DFT results

tetragonal AgPt2Sc [I4/mmm, no. 139], Zr(Sc) center, site fraction 1/8 by PET-MAD-S 1.6 (machine-learned potential) => energy of substitution 0.2 eV
Ta2AuAl [P4mm] by EAM (force field) (remark: doubtful: it relaxed to a cell whose proportions differ from the given one's by over 8%) => mean atomic volume 18 Å^3/atom
tetragonal VW2 [I4/mmm, no. 139], Ti(V) center, site fraction 1/9 by HSE => energy of substitution 0.5 eV
rhombohedral AlIn2N4Sc [R3m, no. 160], Pb(Al) center, site fraction 1/4 by rev-vdW-DF2 (remark: doubtful: it includes the strain energy of another functional's geometry) => energy of substitution 5.6 eV
KCuO2 [Cmcm], (100) surface, 6.7 Å film by GGA-PBEsol => specific surface energy 0.3 J/m²
rhombohedral Ta5W2 [R-3m, no. 166], neutral Ta(W) center, simulation box of 28 atoms by GGA-PBEsol => average DOS within approximately ±0.4 eV of the Fermi level 1.000 states/eV per atom
K8Na3Tl13 [R-3m], Cs substituting for K (12-fold site), 1 in 8 by rMS-RPBEl (remark: doubtful: it includes the strain energy of another functional's geometry) => energy of substitution 0.2 eV
monoclinic Pt3S5Se [Cm, no. 8] by PET-OMat-S+D3(BJ) (machine-learned potential) (remark: doubtful: it relaxed to a cell whose proportions differ from the given one's by over 8%) => min. optical phonon freq. at Γ (imag. as negative) 87.33 cm^-1
orthorhombic Ag2Ge3HgYb3 [Amm2, no. 38] by r²SCAN (remark: doubtful) => lattice constant a 4.271 Å, length of lattice vector b 12.35 Å
orthorhombic OPdSc3 [Cmcm, no. 63], S(O) center, site fraction 1/6 by GGA-PBEsol => energy of substitution 2.9 eV
tetragonal CaCo4P2 [P4_2/mnm, no. 136], Y(Ca) center, site fraction 1/4 by HSE => energy of substitution -1.2 eV
triclinic tellurium(IV) iodide [P-1, no. 2], neutral V(I) center (site 3 of 4), simulation box of 30 atoms by r2SCAN+D3(BJ) => total magnetic moment per cell 1.001 μ_B, largest local magnetic moment (spin contribution) 0.301 μ_B
MgSc4PtCu2 [R-3m], (10-10) surface, 4.0 Å film by r²SCAN => average DOS within approximately ±0.2 eV of the Fermi level 1.150 states/eV per atom
(1 1 0)-oriented tetragonal Al2Ni3Zn surface [P4/mmm, no. 123], 4.1 Å thick film by r2SCAN+rVV10 => specific surface energy 2.0 J/m²
hexagonal C2GaZr3 [P6_3/mmc, no. 194], neutral Zr(Ga) center, 36-atom host supercell, chemical potentials taken from the elemental phases by GGA-PBEsol => formation energy 1.6 eV
(0 1 0)-oriented monoclinic B2MoNi surface [P2_1/m, no. 11], 7.6 Å thick film by r²SCAN => specific surface energy 3.3 J/m²